Computed values

Ga5AlN6 [Cm], -2.4% biaxial strain in the (001) plane | GGA-PBE | lattice constant a 16.24 Å | lattice constant b 3.126 Å | lattice constant c 5.268 Å | density 5.708 g/cm³ | mean distance to the nearest neighbour 1.918 Å | shortest distance from Al to its first shell of neighbours 1.877 Å
MnFePtNi [Pmmm] | GGA-PBEsol | lattice constant a 3.646 Å | lattice constant b 3.666 Å | lattice constant c 3.690 Å | density 12.27 g/cm³ | mean distance to the nearest neighbour 2.585 Å | shortest distance from Ni to its first shell of neighbours 2.585 Å